crystal, symmetry, case, functional, remark, result, measured
PbSnS2, R3m, "N substituting for S (6-fold site), 1 in 14", EV93, -, calculated largest energy gap near the Fermi level 0.515 eV; calculated gap between the highest occupied and lowest unoccupied levels 0.000 eV, undoped PbSnS2 (Pnma): optical gap = 1.05 eV
zinc-blende GaP, -, "Cu-on-Ga substitution (Cu_{Ga}), 1 out of 27", GGA-PBEsol, "doubtful: the moment doesn't fit the electron count, so bands are partly filled on this k-mesh", calculated largest energy gap near the Fermi level 1.218 eV; calculated gap between the highest occupied and lowest unoccupied levels 0.000 eV, undoped GaP (F-43m): band gap = 2.26 eV (approximate)
alpha-Gd2S3 (001) surface, -, 15.1 Å thin film, r²SCAN, -, highest spin magnetic moment among all atomic sites 6.787 μB, -
NbMoS2Se2, P-1, -, optB88-vdW, -, average DOS within approximately ±0.4 eV of the Fermi level 0.565 states/eV per atom, -
InGaNAs, R3m, -, r2SCAN+D3(BJ), -, mean atomic volume 18.8 Å^3/atom, -
MgZrAg, P4/nmm, -, r²SCAN, -, average DOS within approximately ±0.2 eV of the Fermi level 0.339 states/eV per atom, -
MgY2N, P6_3/mmc, "Co-on-Mg substitution (Co_{Mg}), 1 out of 8", GGA-PBEsol, -, energy of substitution 1.75 eV, -
YFeF6 (100) surface, C2/m, 5.2 Å thin film, DFT-LDA, -, ionization potential (IP) 8.56 eV, -
TiCl2, Fmm2, "sheet, 1 layer", MS1, -, ionization potential (IP) 4.19 eV, -
ZrGeO4 (110) surface, I4_1/amd, 11.9 Å thin film, HSE, -, ionization potential (IP) 8.89 eV, -
TlSe-type TlS, -, -, HSE06@PBE, -, calculated E_g 1.24 eV, band gap = 0.9 eV
damiaoite (PtIn2), -, "(311) facet, 9.6 Å thin film", DFT-LDA, -, average DOS within approximately ±0.2 eV of the Fermi level 0.540 states/eV per atom, -